Calculated properties

| Formula | Symmetry | Case | Functional | Remark | Result |
|---|---|---|---|---|---|
| gaseous NbF5(PMe3) | - | name: pentafluoro(trimethylphosphine)niobium | binary-encounter-Bethe (BEB) theory on G0W0 levels//ωB97X-D3(BJ) | not checked against measurements | total electron-impact ionization cross section Q_ion(12 eV) 0.190 Å²; total electron-impact ionization cross section Q_ion(15 eV) 1.02 Å²; total electron-impact ionization cross section Q_ion(20 eV) 5.29 Å²; total electron-impact ionization cross section Q_ion(30 eV) 12.4 Å²; total electron-impact ionization cross section Q_ion(50 eV) 19.2 Å²; total electron-impact ionization cross section Q_ion(70 eV) 21.4 Å² |
| adsorbed Si2H6 on Si-terminated TaSi2(10-12) carrying 9.2 pre-adsorbed Cl per nm² | - | A = 1.53 nm² | RPBE//rev-vdW-DF2 | the same calculation in rev-vdW-DF2 missed its lab check on clean surfaces; the surface itself rearranges; the layer rearranges into a lower form than its reference; it may split as it lands; an adsorbate has partly split; may include a further rebuilding of the surface; the layer is metastable; it binds differently on the clean surface | coverage-induced change in adsorption energy from the clean surface (positive if weaker) 0.62 eV |
| aqueous cleavage of the Si-Si bond of SiH(OSiH3)2-SiH3 (a cluster model of silicon's native oxide) by F⁻ with NH4⁺ | - | extra explicit H2O: 3, etchant: 1 mol/L, preassociated, mechanism: associative | ωB97M-V/C-PCM//B3LYP-D4 | this method missed its lab check; B3LYP-D4 and ωB97M-V disagree, so the saddle may be misplaced | Gibbs energy of activation at 25 °C taken as the largest increase from the reactants or any preceding minimum 58.4 kJ mol⁻¹; log10 of the Eyring rate constant per bond (s⁻¹) at 25 °C and 1 M preassociated etchant 2.6 |
| hydroxylated (101) face of α-cristobalite SiO2 with 4.9 OH nm⁻² present as single silanols | - | band of the antisymmetric C-H stretch of CH2 bonded to two C (mixed with the antisymmetric C-H stretch of CH3 bonded to C; antisymmetric C-H stretch of CH2 bonded to C and Si; one mode per cell) at the reacting site after the step O-H* + Si(nPr)(OMe)3 → O-Si(nPr)(OMe)2* + MeOH, simulation cell of 1.6 nm² | GGA-PBEsol | the product may have lower forms | average bond length for the stretching mode 1.105 Å |
| glassy GeSe | - | reaction Ge-Se + HCl → Ge-Cl + H-Se of one molecule with one Ge-Se bond, lowest located in a site search for this bond type | PBE0-D3(BJ) on r2SCAN+rVV10 geometries | barely checked against measurements; a learned potential made the glass; probably about 0.2 eV too low, to judge by coupled cluster on molecules; the molecule may have easier ways to react; the attacked bond doesn't fully break | transition-state energy relative to the gas-phase molecule and pristine glass 0.30 eV |
| alpha-Ge | - | substitutional Ta dopant, charge state +1, off-site Ta (interstitial–vacancy-like), free-carrier scattering neglected, defect concentration 1×10²⁰ cm⁻³ | HSE06 (partly with r2SCAN force constants) + T-matrix and Boltzmann transport | the same calculation in r2SCAN missed its lab check on dopants that give free carriers; from a small supercell, whose images affect the defect strongly | mean phonon-defect scattering rate at 0.5 THz (force-constant perturbation only) 0.062 ns⁻¹; mean phonon-defect scattering rate at 1 THz (force-constant perturbation only) 1.1 ns⁻¹; mean phonon-defect scattering rate at 1.5 THz (force-constant perturbation only) 8.5 ns⁻¹; mean phonon-defect scattering rate at 2 THz (force-constant perturbation only) 76 ns⁻¹; mean phonon-defect scattering rate at 3 THz (force-constant perturbation only) 140 ns⁻¹; mean phonon-defect scattering rate at 4 THz (force-constant perturbation only) 170 ns⁻¹ |
| Ru atom inserted into amorphous TiSi2O6 | - | total charge +2, sample mean over the set of cells | PBEsol on r2SCAN geometries | not checked against measurements; a learned potential made the glass | diffusion barrier for 10 Å of travel starting at the global-minimum site 2.26 eV |
| β-Ga2O3 | C2/m, #12 | Hg on the Ga site, charge 0, spin 1/2, on the Ga site with 6 O at a mean 2.00 Å, about C1 symmetry, nucleus: Ga with 6 O at 1.92 to 2.10 Å, 3.19 Å from the atom with the most spin | HSE06 hybrid DFT | the isotropic part lacks core polarization | isotropic hyperfine parameter a(⁶⁹Ga) -30.4 MHz; anisotropic part (A∥ − a_iso)/2 of the ⁶⁹Ga hyperfine interaction -0.18 MHz |
| amorphous In-Ga-Zn oxide (In:Ga:Zn = 5:1:3) | - | O atom (bonded to 3 In and 1 Zn; 2.60 Å from the defect) at an O vacancy with one H 3.7 Å away (charge +1; as H on metal; the missing O was bonded to 3 In and 1 Zn; the metals nearest to the vacant site are Zn at 1.6 Å, In at 2.1 Å, In at 2.6 Å, Zn at 3.0 Å and In at 3.0 Å) | HSE06 on r2SCAN geometries | such values missed their lab check; a learned potential made the glass | nuclear quadrupole coupling constant C_Q of ¹⁷O 2.35 MHz |
| zircon-type HfSiO4 | - | N–P defect pair (N_O–P_Si), charge +1, spin 1/2, about Cs symmetry, nucleus: P with 3 O at 1.54 Å and 1 N at 1.63 Å, part of the defect, 1.63 Å from the atom with the most spin | HSE06 hybrid DFT | - | spin-up minus spin-down electron count in the atom's Voronoi cell 0.014 electrons; Ns↑ − Ns↓ in the atom's PAW sphere -0.004 electrons; l = 1 component of the spin population in the atom's PAW sphere -0.009 electrons; d contribution to the site's PAW-sphere spin magnetisation 0.016 electrons |
| the gas-phase ion-pair formation e⁻ + BMe2(SiMe3) → BMe(SiMe3)⁺ + CH3⁻ + e⁻ | - | - | PBE0-D3(BJ)//ωB97X-D3(BJ) | not checked against measurements | thermodynamic threshold energy at 0 K 10.22 eV |
| zinc-blende InP | - | F on the P site, charge q = 0, off-site relaxation of F, quasi-interstitial beside the vacant site | HSE06 (partly with r2SCAN force constants) + T-matrix | not checked against measurements; rough, as an atom is too loosely held to be harmonic | first (lowest) phonon-scattering resonance frequency, from phase shifts, whether sharp or broad 1.4 THz |
| V | Im-3m, #229 | one fluorine atom captured by a single vacancy, vacancy creation plus F insertion from a F2 gas reservoir, F–V coordination number 5 | PBEsol on rescaled r2SCAN geometries | not checked against measurements; run without spin, though r2SCAN would give the crystal moments | dissolution energy neglecting zero-point vibrations -0.92 eV; impurity solution energy after r2SCAN zero-point correction -0.89 eV |
| hydroxylated rutile SnO2(110), with 4.7 terminal OH and 4.7 bridging OH per nm² | - | reaction O-H* + InMe2(dmp) → O-InMe(dmp)* + CH4 (first ligand exchange; dmp = 3-dimethylaminopropyl), 1.29 nm² cell | r2SCAN+rVV10 | other bonds change too; sensitive to the slab's thickness | In-O bond length of the newly formed bond in the product 2.18 Å |
| amorphous InGaZnO4 with a low mass density of 5.53 g cm⁻³ | - | O atom (neighbours Ga at 1.89 Å (which has 5 O), Zn at 2.02 Å (4 O), In at 2.04 Å (5 O)), pristine structure from quench run 7, 1 eV line broadening, absolute energy scale set by the measured peak of ZnO | r2SCAN with half a core hole | such values missed their lab check; a learned potential made the glass | O K-edge XANES onset energy at σ = 0.25 Mb 531.64 eV; O K-edge XAS intensity-weighted average energy (IWAE, 528–548 eV) 538.76 eV; position of the 1st of 3 absorption peaks at the O K edge 533.9 eV; O K-edge absorption peak energy (2nd of 3 peaks) 536.8 eV; O K-edge absorption peak energy (3rd of 3 peaks) 540.8 eV |
| diamond cubic Si | Fd-3m, #227 | S–N defect pair (S_Si–N_i), most favourable atomic arrangement for each defect charge | r2SCAN meta-GGA | - | relaxation volume of the defect with charge +1, electron chemical potential at the VBM 10.7 Å3; charge-state +1 relaxation volume, Fermi level pinned to the conduction band edge 7.9 Å3; lowest (most negative or least positive) strain derivative of the formation energy among defect orientations, (001) biaxial tension, charge state +1, Fermi level at the valence band maximum -122 meV/%; largest (most positive) strain derivative of the formation energy among defect orientations, (001) biaxial tension, charge state +1, Fermi level at the valence band maximum -3 meV/%; strain sensitivity of the defect formation energy under [110] uniaxial tensile stress, signed minimum over orientations (q = +1, Fermi level at VBM) -130 meV/%; formation energy change per unit tensile strain under [110] uniaxial stress, highest value over orientations, q = +1, EF at the valence band maximum 30 meV/% |
| W2N | I41/amd | Cr on W's site | optB86b-vdW on r2SCAN geometries | not checked against measurements; the host's order may not be its lowest | defect formation energy of dissolved Cr, chemical potentials fixed by bulk Cr and bulk W -0.35 eV |
| an O vacancy with added NH near the interface of amorphous HfO2 on monolayer WS2 | - | 1.1 Å into the amorphous HfO2 from interface 1 | r2SCAN+rVV10 | one site in one model; the defect moves or rebonds away from this site; a lower structure may be missing; not checked against measurements | binding energy (positive if bound) relative to a free NH radical (Fermi level at mid-gap of monolayer WS2) 3.04 eV; binding energy (positive if bound) relative to a free NH radical (Fermi level at the CBM of monolayer WS2) 4.75 eV |
| a-In-Zn-O (cation ratio In:Zn = 2:1) | - | O atom (bonded to 2 In and 2 Zn at 1.98 to 2.15 Å), non-defective cell, melt-quench realization 4 | r2SCAN with semicore states | such values missed their lab check; a learned potential made the glass | nuclear quadrupole coupling constant C_Q of ¹⁷O -1.74 MHz |
| polar orthorhombic (Pca21) Hf0.5Zr0.5O2 with La on 6.25% of the cation sites and Cl on 3.12% of the anion sites | - | stress-free, one quasi-random Hf15Zr15La2O62Cl2 cell | r2SCAN meta-GGA | - | mean static dielectric constant at fixed strain 24.9; static dielectric constant along the long a axis at fixed strain 22.1; static relative permittivity εr along the b axis at constant strain 25.8; low-frequency dielectric constant along [001], the polar axis, at constant strain 26.7 |
| m-phase ZrO2 (P21/c) containing gallium at 9.38% and vanadium at 9.38% of all cations | - | fully relaxed, single Zr26Ga3V3O64 SQS | DFT-LDA | not checked against measurements | ⟨ε∞⟩ 5.57 |
| surface reaction HCl(a) → Cl(a) + H(a) over Si-terminated PtSi(011) (cell axes b < a < c) precovered by Pt at 7.6 per nm² | - | A = 1.58 nm² | optB88-vdW//rev-vdW-DF2 | not checked against measurements; an adsorbed state may be short-lived; the surface itself rearranges; the layer rearranges into a lower form than its reference; the layer has a lower arrangement that the search missed | reaction energy E_rxn, non-interacting separate adsorbates -1.50 eV |
| a-In-Zn-O (cation ratio In:Zn = 1:3) | - | Zn atom (bonded to 4 O at 1.86 to 2.48 Å), non-defective cell, melt-quench realization 7 | LAK on r2SCAN geometries | such values missed their lab check; a learned potential made the glass | ⁶⁷Zn quadrupole coupling constant (C_Q) 39.9 MHz |
| wurtzite ZnO alloyed with Li and B at 8.33% and 8.33% of the cation sites, respectively | - | zero stress, single Zn40Li4B4O48 SQS, homogeneous polarization switching via the nonpolar h-BN-like phase | DFT-LDA | not checked against measurements | ferroelectric switching barrier 162.8 meV per formula unit; E_reversed − E_initial (dopants fixed in place) -4.2 meV per formula unit; spontaneous polarisation along c, taken as half the switched charge 92.3 μC/cm2 |
| F diffusion along the Σ9 (221)[1-10] symmetric tilt grain boundary in bcc W | - | - | RPBE | the same calculation in r2SCAN missed its lab check; may depend on the cell's width | E_seg relative to the most stable bulk W site (negative = bound) -3.40 eV |
| HCl-modified GaN(0001) (7.6 HCl adsorbed per nm², top Ga initially 75% OH-capped and 25% H2O-capped) | - | reaction HCl(g) → HCl(surface, split or whole), cell area 1.05 nm² | r2SCAN+rVV10 | not checked against measurements; a rebuilt layer, which a real surface needn't reach; the polar slab has an unscreened field; the starting surface has a lower form | cumulative average reaction energy up to this coverage, starting from zero -1.34 eV; avg. reaction energy, initial coverage 5.7 nm⁻², final coverage as stated -0.95 eV |
| oxidation of the Si-Si bond in the silicon cluster model SiF3-SiH2SiH3 by H2O2 in aqueous solution | - | 3 additional explicit water molecules, 1 M etchant, stepwise oxidation | PBE0-D3(BJ)/SMD//B3LYP-D4 | this method missed its lab check; the change with temperature is unreliable | log10 of the per-bond transition state theory rate in s⁻¹ at 80 °C in 1 M etchant 4.6 |
| Al-O bond breaking by HF2⁻(aq) in Al2O3 modeled as an AlCl2(H2O)-OAl(OH)2(H2O) cluster | - | 3 additional explicit water molecules, 1 M etchant, pathway in which the metal first binds the incoming group | r2SCAN-D4/SMD//B3LYP-D4 | this method missed its lab check; includes the metal's uptake of water; the metal may hold too few waters; forms with a further bridge, which can be much lower, were left out | free energy of the pre-reaction complex with respect to the isolated reactants at 25 °C -41.8 kJ mol⁻¹; first transition-state free energy with respect to infinitely separated reactants (aluminum–fluorine bond formation and hydrogen transfer, 25 °C) -21.6 kJ mol⁻¹; G(first intermediate) − G(separated reactants) at 25 °C (intermediate with the bond intact and a new non-water group on the metal) -69.7 kJ mol⁻¹; ΔG(separated reactants → TS2) for Al–F bond formation with transfer of H at 25 °C -41.3 kJ mol⁻¹; G(INT2) − G(separated reactants) at 25 °C (bond intact, new non-aqua ligand on the metal) -86.5 kJ mol⁻¹; ΔG(TS3, Al–O cleavage) vs. separated reactants at 25 °C -54.9 kJ mol⁻¹ |
| reaction Ni(dmap)2(g) + 2 Al(C2H5)3(g) → Ni(s) + 2 Al(C2H5)2(dmap)(g) + 2 C2H4(g) + H2(g) | - | dmap: 1-dimethylamino-2-propoxide | rev-vdW-DF2 | this method missed its lab check, putting depositions too far uphill | electronic energy change of the reaction, ΔE -2.33 eV; Gibbs free energy of reaction at 200 °C and 1 bar partial pressure of each gas -3.65 eV; Gibbs free energy of reaction at 300 °C and 1 bar partial pressure of each gas -3.88 eV; Gibbs free energy of reaction at 400 °C and 1 bar partial pressure of each gas -4.11 eV |
| solid Fe(C5H7O3)3 (C5H7O3 has SMILES COC(=O)C=C(C)[O-]) | - | molecular solid, space group: P-1, formula units per primitive cell: 2, packing: hypothetical, from the Al analog | rev-vdW-DF2 | this method missed its lab check on differences between like compounds; probably too high, as the crystal has no thermal expansion or disorder | molar sublimation entropy Δ_subS_m(298 K, 1 bar) 276 J/(mol K) |
| the aqueous oxidation of the Ge-Si bond of Ge(OH)2F-SiH3 (a cluster model of SiGe) by HO2⁻ | - | 3 further explicit waters, etchant at 1 mol/L, multistep oxidation | ωB97M-V/SMD//B3LYP-D4 | this method missed its lab check; no saddle was found, so a constrained structure stands in for it | free energy of the Ge–O bond-forming transition state TS1 relative to the isolated reactants at 25 °C 13.6 kJ mol⁻¹ |
| yttrium aluminum garnet (Y3Al5O12) | - | K on the Y site | HSE06 hybrid DFT | - | ZPL energy for electron capture by the -1 charge state 4.87 eV; lattice reorganization energy λ (e⁻ capture, initial q = -1) 1.26 eV; mean phonon energy ħω for electron capture at q = -1 67 meV; lower limit of the Huang-Rhys parameter for electron capture at q = -1 18.9; classical barrier for nonradiative electron capture in the -1 charge state 2.58 eV; Eem (radiative e⁻ capture, initial charge -1) 3.61 eV |